First-principles data

Task: estimate the PBEsol result for Ag3GeF7 [R3m] (lattice fixed to that of Ag3TiF7) (remark: doubtful).
Answer: harmonic mean of the directional hole effective masses 2.809 m_0

Q: What does MS-B86bl give for C5H12O4 [I-4] (external pressure of 4 GPa)?
A: The harmonic mean of the directional hole effective masses is 2.394 m_0.

Q: What does r2SCAN+D3(BJ)-ATM give for C8H10P2 [P21/c] (remark: doubtful)?
A: The harmonic mean of the directional hole effective masses is 3.551 m_0.

Q: What does r2SCAN give for CsSbH [C2/m]?
A: The harmonic mean of the directional hole effective masses is 0.478 m_0, the polycrystalline shear modulus in the Voigt-Reuss-Hill approximation is 5.24 GPa, the aggregate Young's modulus Y (VRH) is 13.27 GPa, the ν_VRH is 0.266 and the longitudinal acoustic velocity (polycrystalline average) is 2.030 km s⁻¹.

Q: What does r2SCAN+D3(BJ) give for CBrAs [R3m] (-1% biaxial strain in the (0001) plane)?
A: The harmonic mean of the directional hole effective masses is 1.033 m_0, the strain energy is 0.315 meV per atom and the ⟨σ_∥⟩ (tension positive) is -0.174 GPa.

Q: What does WC give for alpha-cristobalite-like carbon dioxide [P41212]?
A: The harmonic mean of the directional hole effective masses is 1.412 m_0.

Q: What does GLLB-SC give for MgCdS2 [P3m1]?
A: The harmonic mean of the directional hole effective masses is 0.637 m_0.

Q: What does r2SCAN give for RbGaAsH [P63mc]?
A: The harmonic mean of the directional hole effective masses is 0.211 m_0, the polycrystalline shear modulus in the Voigt-Reuss-Hill approximation is 25.11 GPa, the aggregate Young's modulus Y (VRH) is 61.28 GPa, the elastic modulus C11 is 81.93 GPa and the elastic modulus C12 is 27.17 GPa.

Q: What does r2SCAN+D3(BJ) give for C6H2B2Cl2Se4 [P-1] (-3% equibiaxial strain in (001), other strain components zero) (remark: doubtful)?
A: The harmonic mean of the directional hole effective masses is 2.241 m_0.

Q: What does r2SCAN give for WAlO4 [C2/m] (remark: doubtful)?
A: The harmonic mean of the directional hole effective masses is 5.099 m_0.

Task: estimate the HLE16 result for ordered CoPSe0.75S0.25 [R3] (lattice fixed to that of Rh4P4Se3S).
Answer: harmonic mean of the directional hole effective masses 0.423 m_0

Task: estimate the r2SCAN result for Sr2CrTaO6 [P4/mbm] (remark: not the ground state; doubtful).
Answer: harmonic mean of the directional hole effective masses 2.761 m_0

Task: estimate the TASK result for C10H8BrAs3O2 [P21/m].
Answer: harmonic mean of the directional hole effective masses 1.558 m_0

Task: estimate the r2SCAN+D3(BJ) result for ZrTeFI [R3m].
Answer: harmonic mean of the directional hole effective masses 0.838 m_0, polycrystalline shear modulus in the Voigt-Reuss-Hill approximation 17.29 GPa, aggregate Young's modulus Y (VRH) 44.56 GPa, elastic modulus C11 105.8 GPa and elastic modulus C12 50.04 GPa

Task: estimate the LDA result for CsPF4 [C2] (remark: doubtful).
Answer: harmonic mean of the directional hole effective masses 5.138 m_0

Task: estimate the r2SCAN result for Li5NCl2 [Immm].
Answer: harmonic mean of the directional hole effective masses 3.151 m_0

Q: What does r2SCAN+D3(BJ) give for C4H12F4O2Se2Sn2 [P-1]?
A: The harmonic mean of the directional hole effective masses is 2.296 m_0.

Task: estimate the r2SCAN+D3(BJ) result for monoclinic benzene (C6H6) [P21/c] (external pressure of 1 GPa) (remark: doubtful).
Answer: harmonic mean of the directional hole effective masses 2.160 m_0

Q: What does v2-sregTM give for NaO2I [C2/c]?
A: The harmonic mean of the directional hole effective masses is 3.108 m_0.

Task: estimate the vdW-DF-cx result for nitrogen [P-1] (external pressure of 1 GPa).
Answer: harmonic mean of the directional hole effective masses 4.417 m_0

Q: What does rev-vdW-DF2 give for ε-tellurium tetraiodide (+1.2% (001) biaxial strain)?
A: The harmonic mean of the directional hole effective masses is 1.579 m_0, the strain energy is 0.711 meV per atom and the ⟨σ_∥⟩ (tension positive) is 0.248 GPa.

Q: What does r2SCAN+D3(BJ) give for C16H4Cl4N4 [P-1] (+1% equibiaxial strain in (001), other strain components zero) (remark: doubtful)?
A: The harmonic mean of the directional hole effective masses is 1.599 m_0.

Q: What does r2SCAN give for Ga2AsPO6 [R3m]?
A: The harmonic mean of the directional hole effective masses is 4.043 m_0.

Q: What does r2SCAN+D3(BJ) give for antimony trioxide [P21/m] (remark: doubtful)?
A: The harmonic mean of the directional hole effective masses is 1.185 m_0.